Calculated properties

DFT-PBE run on Sc3SnB4 (space group Pmmm) finished: atomic volume = 12.8 Å3/atom
r²SCAN+rVV10 run on Ba2EuO3 (space group Cmcm) (remark: the magnetic order is undecided) finished: largest atom-resolved magnetic moment = 6.61 Bohr magnetons, μ_0M = 0.73 T, absolute DOS spin polarization at E_F = 92 %, energy by which FM order is favored over the best competing order = 0.0 meV per magnetic atom